CoRuNi3Si10 (Imm2) was studied in r²SCAN, where its mean distance from Ru to its 8 nearest neighbours equals 2.414 Å.